When Cs2Gd2SeS3 (P3m1) is calculated with r2SCAN+rVV10, the electron mass (in the ab plane) is 0.55 m_e and the electron mass (along c) is 0.61 m_e.

When C₈H₂₂I₆N₂Pb (P2₁/c, #14) is calculated with r2SCAN+rVV10, the electron mass (along b) is 0.31 m_e and the electron mass (along c) is 0.32 m_e.

We ran r²SCAN on BiCd₂O₂(PO₄) (Cmc2₁, #36) and found that its electron mass (along c) is 0.47 m_e, its electron mass (along a) is 1.2 m_e and its electron mass (along b) is 16 m_e.

We ran r²SCAN on LaCuO3 (Pnma) and found that its electron mass (along a) is 0.72 m_e, its electron mass (along c) is 0.96 m_e and its electron mass (along b) is 2.3 m_e.

When Fr₂KNiF₆ (I4/mmm, #139) is calculated with r2SCAN+U, the electron mass (in the ab plane) is 4.5 m_e.

We ran r2SCAN+rVV10 on CaHgCl₂ (R-3m, #166) and found that its electron mass (in the ab plane) is 0.33 m_e and its electron mass (along c) is 3.1 m_e.

We ran r2SCAN+U on BaDyFe₂O₅ (Pmma, #51) and found that its electron mass (along c) is 0.69 m_e, its electron mass (along a) is 1.4 m_e and its electron mass (along b) is 2.7 m_e.

We ran r²SCAN on perrierite-type Sr₄Ti₅Si₄O₂₂ (C2/m, #12) and found that its electron mass (along a) is 0.61 m_e and its electron mass (along b) is 0.69 m_e.